Calculated properties

When Mn$_{3}$O$_{4}$ (I4$_{1}$/amd) is calculated with r2SCAN meta-GGA, the largest atomic moment is 3.89 μB and the magnetisation is 0.00 T. In experiments on it, the ordered moment is 3.05 μB (hausmannite, for Mn, 29 K, octahedral B site) and the saturation magnetisation is 0.274 T (body-centred tetragonal, 0 K).